{"compound": "a bilayer of boron phosphide on WSSe (Se-W-S from the bottom) midway between AbA Bc and AbA Ca stacking", "system": "sites lettered from the bottom, anions in capitals, strained to a common lattice", "method": "optB86b-vdW", "remark": "not checked against measurements; sensitive to the choice of valence shells", "energy referenced to the AbA Bc stacking configuration [meV per unit cell]": 26.73, "vertical separation between the closest atomic planes of neighboring layers [Å]": 3.453}